## Ti2CuAg (P4/mmm)
vdW-DF results
remark: doubtful
⟨v_F⟩: 2.773 10⁵ m/s

## B2 WMo
DFT (PBE) results
remark: doubtful
⟨v_F⟩: 5.808 10⁵ m/s

## Ru3Mo (P4/mmm, tetragonal), on the lattice of W3Mo
DFT (PBEsol) results
remark: doubtful
⟨v_F⟩: 2.616 10⁵ m/s

## BaSi (Cmcm, orthorhombic), on the lattice of SrSi
DFT (PBEsol) results
⟨v_F⟩: 2.950 10⁵ m/s
Drude plasma energy ħω_p averaged over directions: 1.794 eV
bulk resistivity × MFP, directional mean: 75.46 10⁻¹⁶ Ω m²

## TaSiC2 (P-6m2, hexagonal)
r2SCAN+SOC results
remark: doubtful
⟨v_F⟩: 5.566 10⁵ m/s

## hcp Zr, +2.4% uniaxial strain along [11-20]
DFT (r2SCAN) results
remark: doubtful
⟨v_F⟩: 3.384 10⁵ m/s

## PtCu (P-6m2)
DFT (PBEsol) results
⟨v_F⟩: 7.246 10⁵ m/s
Drude plasma energy ħω_p averaged over directions: 6.929 eV
in-plane Drude plasma frequency: 7.643 eV
ħω_p,c: 5.214 eV
bulk resistivity × MFP, directional mean: 8.028 10⁻¹⁶ Ω m²
ab-plane ρ × λ: 6.835 10⁻¹⁶ Ω m²

## VN (P-6m2, hexagonal), on the lattice of TaN
DFT (PBEsol) results
⟨v_F⟩: 2.083 10⁵ m/s

## B2 PdCu (Pm-3m)
DFT (PBEsol) results
⟨v_F⟩: 3.686 10⁵ m/s
Drude plasma energy ħω_p averaged over directions: 5.974 eV
bulk resistivity × MFP, directional mean: 8.475 10⁻¹⁶ Ω m²

## ZrTaCu2 (P-6m2, hexagonal)
r2SCAN+SOC results
remark: doubtful
⟨v_F⟩: 3.297 10⁵ m/s

## CsAu2 (P6/mmm, hexagonal)
PBE+D3 results
remark: doubtful
⟨v_F⟩: 9.287 10⁵ m/s

## CsCl-type PdCa (Pm-3m, cubic)
DFT (r2SCAN) results
remark: doubtful
⟨v_F⟩: 4.994 10⁵ m/s

## CaSn (Cmcm, orthorhombic)
DFT (PBEsol) results
remark: doubtful
⟨v_F⟩: 3.859 10⁵ m/s

## AgAl (P-3m1)
DFT (PBE) results
remark: doubtful
⟨v_F⟩: 7.056 10⁵ m/s

## RhCuAl2 (P3m1, trigonal), on the lattice of AgCuAl2
optB88-vdW results
⟨v_F⟩: 5.256 10⁵ m/s

## hcp Re (P6_3/mmc, hexagonal)
DFT-LDA results
⟨v_F⟩: 5.725 10⁵ m/s

## hexagonal close-packed Mg
DFT (PBEsol) results
remark: doubtful
⟨v_F⟩: 10.37 10⁵ m/s

## hcp Ag (P63/mmc)
DFT (r2SCAN) results
remark: doubtful
⟨v_F⟩: 13.76 10⁵ m/s

## L10 PdAu
DFT (PBEsol) results
⟨v_F⟩: 5.074 10⁵ m/s
isotropic shear modulus μ (Hill approximation): 48.69 GPa
Young's modulus E in the Hill approximation: 134.6 GPa
elastic tensor component C11: 257.1 GPa
elastic tensor component C12: 138.8 GPa
elastic tensor component C13: 173.4 GPa

## OsSi (Pm-3m)
revPBE results
⟨v_F⟩: 8.535 10⁵ m/s

## B2 CoAl (Pm-3m), +2% uniaxial strain along [001], other dimensions held
DFT-LDA results
remark: doubtful
⟨v_F⟩: 2.904 10⁵ m/s

## B2 HfRu (Pm-3m, cubic)
PBE+SOC results
remark: doubtful
⟨v_F⟩: 6.218 10⁵ m/s

## TiTaCu2 (P-6m2, hexagonal)
DFT (PBE) results
remark: doubtful
⟨v_F⟩: 2.525 10⁵ m/s

## L12 LuAl3 (Pm-3m, cubic)
DFT (r2SCAN) results
remark: doubtful
⟨v_F⟩: 8.664 10⁵ m/s

## NbRe2 (P-3m1, trigonal)
DFT-LDA results
remark: doubtful
⟨v_F⟩: 6.204 10⁵ m/s

## D022 VAl3
DFT (r2SCAN) results
⟨v_F⟩: 2.249 10⁵ m/s

## ScPt (Pm-3m, cubic), on the lattice of ScCu
DFT (r2SCAN) results
remark: doubtful
⟨v_F⟩: 7.688 10⁵ m/s

## NaTl-type LiGa, -2% biaxial strain in the (001) plane
vdW-DF2 results
⟨v_F⟩: 7.327 10⁵ m/s
strain energy: 1.113 meV atom⁻¹
mean biaxial stress (tension positive): -0.493 GPa

## RhCuTi2 (P4/mmm, tetragonal), on the lattice of RhCuAl2
DFT-LDA results
remark: doubtful
⟨v_F⟩: 2.508 10⁵ m/s

## NiTe (P6_3/mmc, hexagonal), on the lattice of PdTe
WC+SOC results
⟨v_F⟩: 4.217 10⁵ m/s
largest local magnetic moment (spin contribution): 0.000 μ_B

## TaNbP2 (P4/mmm)
DFT (PBEsol) results
remark: doubtful
⟨v_F⟩: 6.472 10⁵ m/s

## PtCuAl2 (P-6m2, hexagonal)
DFT-LDA results
remark: doubtful
⟨v_F⟩: 6.830 10⁵ m/s